r2SCAN run on Hf5VNb2Co4 (I4/mmm) (remark: doubtful: the cell and its end members may not have kept one structure) finished: E_mix (ref. V3NbCo2 and Hf3NbCo2, both P4/mmm) = -49.92 meV atom⁻¹